Within HSE, the complex formed by Ga-site Mn and a Ga-site vacancy in wurtzite gallium mononitride (charge +2, spin 5/2, about Cs symmetry, nucleus: N with 3 Ga at 1.93 to 1.94 Å, 5.13 Å from the atom with the most spin) (remark: a state with opposed spins is lower; the ground state is unsure) is found to have an atomic p spin population ρ_p (PAW sphere) of 0.549 electrons.